With DFT-r2SCAN, we obtain for Sc5PSe4 (I4/m) a volume per atom of 20.2 Å3/atom.